Simulation summary

[DFT-HSE06] Ba2CuAgNi2F12 in C2: theoretical band gap = 1.22 eV
[DFT (LDA)] (010) La2Cu2O5 surface in Pbam, film 5.2 angstroms in thickness: DOS near EF (about ±0.2 eV) = 0.323 states/eV per atom
[DFT-HSE06] RbScTe2 in P63/mmc, (11-20) surface, 4.3 Å film: mean nearest-neighbour distance = 3.031 angstrom, slab thickness d between the centres of the outermost atoms = 2.673 angstrom, minimum interatomic distance = 2.802 angstrom
[AM05] CdI2, sheet: electron affinity (EA) = 3.61 eV
[DFT-r2SCAN] GaAl3As2Sb2 in P-4m2, neutral vacant Sb site (Va_Sb), 32-atom supercell: theoretical occupied-unoccupied gap = 0.000 eV
[mBEEF] NbMnPt14 in P4/mmm: DOS near EF (about ±0.4 eV) = 0.990 states/eV per atom, spin polarisation of the electronic states near the Fermi level = 6.43 %, maximum spin magnetic moment on a single atom = 4.124 Bohr magnetons
[MACE-MPA-0 (machine-learned potential)] RuNi4Ga5 in P4/mmm: ΔEf = -0.37 eV atom⁻¹
[DFT (LDA)] ZrTiSnS6 in P3m1, Ta at the Ti position (Ta_Ti), on 1 of 4 sublattice sites (remark: doubtful: it includes the strain energy of another functional's geometry): ΔE_sub = 0.70 eV
[r2SCAN+D3(BJ)-ATM] ScIn3S6 in P21/m: me* = 1.19 m₀
[BEEF-vdW] (110) Ti3Ru surface in Fm-3m, film 4.4 angstroms in thickness (remark: doubtful): work function φ = 4.22 eV
[DFT-r2SCAN] IrGe4 in #152, Bi on the Ir site, 1 in 6: cell parameter a = 6.320 angstrom, lattice constant c = 7.975 angstrom, mean dopant–neighbour distance over the 8 closest atoms = 2.988 angstrom, lattice volume change on a per-atom basis = 4.893 %
[DFT-r2SCAN] Y2Zn4GaAl3 in P-4m2: DOS near EF (about ±0.4 eV) = 0.259 states/eV per atom
[DFT-r2SCAN] delafossite AgInO2 in R-3m, Rh substituting for Ag, 1 in 7: cell parameter a = 3.285 angstrom, lattice constant c = 18.93 angstrom, mean dopant–neighbour distance over the 2 closest atoms = 1.964 angstrom, lattice volume change on a per-atom basis = -0.042 %
[DFT-r2SCAN] Ba3Hf2O7 in I4/mmm, Sc substituting for Hf, 1 in 4: maximum spin magnetic moment on a single atom = 0.166 Bohr magnetons
[DFT-PBEsol] GaAl5As3Sb3 in Pm, neutral vacant As site (Va_As) (site 2 of 3), 24-atom host supercell, chemical potentials taken from the elemental phases: E_f = 3.57 eV
[HSE12s] Rb2PdO2 in Immm: theoretical band gap = 3.52 eV
[DFT-r2SCAN] In2AlSb3 in Imm2, (010) surface, 20.3 Å film: ionisation energy = 4.79 eV
[DFT-HSE06] (010) CdGePAs surface in Cc, film 8.2 angstroms in thickness: mean nearest-neighbour distance = 2.410 angstrom, slab thickness d between the centres of the outermost atoms = 7.224 angstrom, minimum interatomic distance = 2.309 angstrom
[DFT-r2SCAN] Sc2Mn2O7 in Fd-3m: maximum spin magnetic moment on a single atom = 2.672 Bohr magnetons
[DFT-r2SCAN] (100) ErFe2B2 surface in I4/mmm, film 7.1 angstroms in thickness: DOS near EF (about ±0.2 eV) = 0.644 states/eV per atom, spin polarisation of the electronic states near the Fermi level = -14.05 %, maximum spin magnetic moment on a single atom = 2.908 Bohr magnetons
[DFT-r2SCAN] Ba4SeTe3 in Cmmm, neutral Ba vacancy (next to 2 Se and 4 Te), 32-atom cell: average nearest-neighbor outward relaxation at the defect site = 0.106 angstrom, greatest distance moved by any host atom = 0.272 angstrom
[DFT-r2SCAN] (001) Ta4SiSe8 surface in F-43m, film 15.5 angstroms in thickness: mean nearest-neighbour distance = 2.446 angstrom, slab thickness d between the centres of the outermost atoms = 13.53 angstrom, minimum interatomic distance = 2.363 angstrom
[DFT (LDA)] Pt7Ge in Fm-3m, neutral Ge on the Pt site (Ge_Pt) (next to 12 Pt), 32-atom supercell: DOS near EF (about ±0.4 eV) = 0.881 states/eV per atom
[DFT-r2SCAN] Sr2LaCu9 in C2/m, neutral La on the Sr site (La_Sr), 36-atom supercell: average nearest-neighbor outward relaxation at the defect site = -0.020 angstrom, greatest distance moved by any host atom = 0.049 angstrom